| Compound | Space group | Method | DOS at the Fermi level (SOC included) [per eV per atom] |
|---|---|---|---|
| Mo2Te6Ti | C2/m, #12 | r²SCAN+rVV10 | 0.36 |